r²SCAN predicts that HfZnS<sub>2</sub>O (Cc, monoclinic) has a ΔE<sub>f</sub> of -1.84 eV/atom.
HSE12 predicts that Sc<sub>3</sub>MgO (Pm-3m, cubic) ([110], [001] shear strain component = +4.5%) has a DOS near E<sub>F</sub> (about ±0.2 eV) of 0.401 states/eV per atom, a strain energy per atom of 9.951 meV per atom and a shear stress τ of 3.933 GPa.
B1WC predicts that tetragonal MgAg₂SiTe₄ (I-42m, tetragonal) (-3% biaxial strain in the (100) plane) has a theoretical band gap of 1.35 eV.
optB86b-vdW predicts that Ge<sub>3</sub>C (C2/m, monoclinic) has a DOS near E<sub>F</sub> (about ±0.2 eV) of 0.060 states/eV per atom.